* Cs6Ga13Ge13As8 (space group F-43m), element: As: r2SCAN, with a core hole mean As 3d5/2 binding energy with a core hole 41.46 eV, range of the As 3d5/2 binding energies over the sites 0.29 eV